Simulation summary

crystal & symmetry & case & experimental value & method & result \\
\hline
KHgF3 & Pnma & - & - & r2SCAN meta-GGA & calculated density 5.73 g/cm³; energy above the convex hull of competing phases -2 meV/atom; atomisation energy per atom 2.96 eV/atom \\
Fe$_{10}$Al & I4/mmm & element: Al & - & r2SCAN meta-GGA & surface energy γ of the lowest-energy face in its most stable termination 1.70 J/m²; work function Φ for the most stable facet and termination 3.80 eV; aluminum share of the lowest-energy facet viewed down the surface normal 44 % \\
Ti$_{4}$IrSe$_{8}$ & P$\bar{3}$m1 & - & - & HSE06 hybrid DFT & calculated VBM–CBM gap 0.00 eV \\
Ba2CuMgO2TeF & P4/nmm & (001) surface & - & HSE06, as a correction to r2SCAN+rVV10 & IP (HSE06) 1.48 eV; hybrid-functional (HSE06) electron affinity at the most stable facet -0.63 eV \\
tetragonal Mo$_{5}$Si$_{3}$ & - & - & band gap 0 eV (metallic, no gap) & r2SCAN meta-GGA & calculated VBM–CBM gap 0.00 eV \\
Ti$_{2}$Nb$_{4}$N$_{3}$Cl$_{4}$F$_{2}$ & C2/m & - & - & r2SCAN+D4 & formation enthalpy -1.83 eV/atom \\
LuSeCl & Pmmn & (001) slab & - & r2SCAN+D4 & valence band maximum below the vacuum level 6.37 eV \\
BiCuCl$_{4}$ & I4$_{1}$/a & - & - & r2SCAN meta-GGA & mean atomic volume 23.3 Å³/atom \\
Mg$_{3}$Co$_{3}$(AsO$_{4}$)$_{4}$ & P2$_{1}$/c & - & - & r2SCAN+U & net magnetization 0.00 μB per atom \\
Li$_{2}$Mg$_{3}$BeIn$_{2}$Te$_{8}$ & P1 & - & - & r2SCAN+rVV10 & calculated density 4.44 g/cm³; energy above the convex hull of competing phases 18 meV/atom; atomisation energy per atom 3.17 eV/atom \\
perovskite PrCoO$_{3}$ & Pnma & - & density 7.575 g/cm³ (perovskite, from unit-cell volume) & r2SCAN meta-GGA & calculated density 7.56 g/cm³ \\
NaSiNS & Pca2$_{1}$ & - & - & HSE06 hybrid DFT & calculated smallest direct gap 4.79 eV \\